Computed values

Formula  Space group  Case  Theory  Result  measured
Ca3AgRuO6  R-3c, #167  -  DFT (r2SCAN)  crystallographic density Dx 5.05 g cm⁻³; E_hull (compound itself excluded from the hull) 32 meV per atom; crystal binding energy relative to isolated atoms 5.14 eV/atom  -
CsC6(N3)  Cmcm, #63  -  r2SCAN+rVV10  crystallographic density Dx 2.87 g cm⁻³; E_hull (compound itself excluded from the hull) 104 meV per atom; crystal binding energy relative to isolated atoms 6.21 eV/atom; N(EF) 0.00 per eV per atom  -
Ba12Ni2Sn5  P3, #143  spin-unpolarized  DFT (r2SCAN)  crystallographic density Dx 5.04 g cm⁻³; crystal binding energy relative to isolated atoms 3.17 eV/atom; N(EF) 0.126 per eV per atom  -
W5CrP2  P-4m2, #115  -  DFT (r2SCAN)  crystallographic density Dx 15.12 g cm⁻³; E_hull (compound itself excluded from the hull) 437 meV per atom; crystal binding energy relative to isolated atoms 6.07 eV/atom; N(EF) 0.54 per eV per atom  -
Ba3AcAs3  R3c, #161  -  r2SCAN+rVV10  crystallographic density Dx 6.02 g cm⁻³; crystal binding energy relative to isolated atoms 4.32 eV/atom  -
B2O3  C2, #5  -  DFT (r2SCAN)  crystallographic density Dx 0.98 g cm⁻³; E_hull (compound itself excluded from the hull) 38 meV per atom; crystal binding energy relative to isolated atoms 6.69 eV/atom  B2O3 (amorphous): density 1.8 g/cm³ (ambient conditions); B2O3 (phase not stated): cohesive energy 3145.7 kJ/mol (298 K, enthalpy of atomisation at 298.15 K)
CrMnOsGa  F-43m, #216  -  DFT (r2SCAN)  crystallographic density Dx 11.13 g cm⁻³; E_hull (compound itself excluded from the hull) -45 meV per atom; crystal binding energy relative to isolated atoms 4.60 eV/atom; N(EF) 0.33 per eV per atom  -
Cs3MnO2(SeO3)  P-1  -  PBE+U  crystallographic density Dx 4.05 g cm⁻³  -
BaAu  Pnma, #62  -  DFT (r2SCAN)  crystallographic density Dx 8.29 g cm⁻³; E_hull (compound itself excluded from the hull) -48 meV per atom; crystal binding energy relative to isolated atoms 3.52 eV/atom; N(EF) 0.64 per eV per atom  -
CuFe2O2F4  P21/c  -  r2SCAN+rVV10  crystallographic density Dx 4.79 g cm⁻³; crystal binding energy relative to isolated atoms 4.63 eV/atom  -
Na5Fe4O8  P1  -  r2SCAN+rVV10  crystallographic density Dx 3.53 g cm⁻³; crystal binding energy relative to isolated atoms 4.49 eV/atom  -
La2TeI2  R-3m, #166  -  r2SCAN+rVV10  crystallographic density Dx 5.71 g cm⁻³; E_hull (compound itself excluded from the hull) 32 meV per atom; crystal binding energy relative to isolated atoms 4.48 eV/atom; N(EF) 0.24 per eV per atom  -